Calculated properties

MgSc4PtCu2 [R-3m]; PET-OMat-S (machine-learned potential); volume 18.7 Å³/atom
HfIr2In [I4/mmm], (100) surface, 4.3 Å film; MS-PBEl; work function 4.28 eV
Sc₈C₄N [R3̄m, #166]; MACE-MPA-0 (machine-learned potential); energy of formation -0.71 eV/atom
MgCd₅Se₄Te₂ [P3m1, #156], bismuth at the selenium position (Bi(Se)) (site 3 of 4), site fraction 1/12; HSE12s (remark: doubtful: a missing or small moment may come from starting with too little spin, or none); calculated widest gap near the Fermi level 1.137 eV; net spin moment of the cell 0.000 μB; largest spin moment on one atom 0.001 μB
SrMg2AuGa [I4mm]; OFR2; density of states within about 0.4 eV of the Fermi level 0.583 states/eV per atom
Ti₂CoIn(100) surface [C2/m, #12], 6.2 Å thick; GGA-PBEsol; work function 3.16 eV
Ti₈Nb [I4/mmm, #139]; GGA-PBEsol; volume 16.8 Å³/atom
ordered CdTe₀.₃₇₅Se₀.₅S₀.₁₂₅ [P3m1, #156]; PET-OMAD-S+D3(BJ) (machine-learned potential); energy of formation -0.41 eV/atom
ordered Ba₂PdTe₀.₅S₀.₅ [Imma, #74]; r²SCAN; energy of formation -1.28 eV/atom
yttrium hexaboride [Pm3̄m, #221]; r²SCAN; calculated band gap 0.00 eV
Ba₂GaBi₅ [I4mm, #107]; SG4; density of states within about 0.4 eV of the Fermi level 0.514 states/eV per atom
Nb₃CN₂ [R32, #155], tantalum at the niobium position (Ta(Nb)) (site 1 of 2), site fraction 1/24; MVS; density of states within about 0.4 eV of the Fermi level 0.349 states/eV per atom